DFT results

* ordered Al1.5Ga0.5S3 in R3, +1.5% uniaxial strain along [0001]: PBEsol E_strain 1.678 meV/atom, uniaxial tensile stress (negative in compression) 2.263 GPa
* KLaRu2O6 in P4/mmm, -1% biaxial strain in the (100) plane: SevenNet-l3i5 (machine-learned potential) E_strain 2.473 meV/atom, average of the two in-plane principal stresses (tension taken as positive) -3.139 GPa